First-principles data

* monoclinic Sc<sub>3</sub>Co<sub>2</sub>Si<sub>4</sub> (C2/m, monoclinic), (010)-oriented surface, 5.8 Å film: PBEsol specific surface energy 2.08 J m⁻²
* HfPtS<sub>3</sub>Se, P dopant on a Se site in a sheet, 16.7% P: r2SCAN (remark: doubtful) VBM depth below vacuum 6.45 eV
* cubic NaRaIrH<sub>6</sub> (F-43m, cubic), neutral Ir on the Na site, 36-atom cell: r2SCAN (remark: doubtful: the run may have ended in a false, metastable or unconverged electronic or spin state) calculated widest DOS gap near the Fermi level E<sub>F</sub> 1.145 eV, calculated electronic gap between occupied and empty levels 0.000 eV
* orthorhombic Ti<sub>2</sub>GaGe<sub>3</sub> (Amm2, orthorhombic), (010)-oriented surface, 10.9 Å film: HSE06 mean density of states in a window of roughly ±0.2 eV centred on E<sub>F</sub> 0.416 states/eV per atom
* orthorhombic Cu<sub>2</sub>O (Cmcm, orthorhombic), (100)-oriented surface, 5.5 Å film: vdW-DF3-opt2 VBM depth below vacuum 5.00 eV; vs expt.: Cu2O (Pn-3m): ionisation energy 5.4 eV
* TiSn4S5Se5 (Cm), sheet, 2 layers: HSE06+D3(BJ) calculated minimum vertical band gap 1.331 eV
* orthorhombic ZrNi<sub>5</sub>Pt<sub>3</sub> (Imm2, orthorhombic): EAM (force field) G<sub>VRH</sub> 52.20 GPa, Hill Young's modulus E<sub>H</sub> 143.2 GPa, highest phonon frequency at q = 0 for the cell used in the calculation 248.6 cm^-1, enthalpy of mixing ΔH<sub>mix</sub> from the I4/mmm end members ZrPt<sub>8</sub> and ZrNi<sub>8</sub> -113.3 meV atom⁻¹, ν<sub>H</sub> 0.371, polycrystalline P-wave velocity 4.322 km/s
* rhombohedral SrTiF<sub>6</sub> (R-3m, rhombohedral), (11-20)-oriented surface, 3.6 Å film: PET-MAD-S 1.6+D3(BJ) (machine-learned potential) specific surface energy 0.38 J m⁻²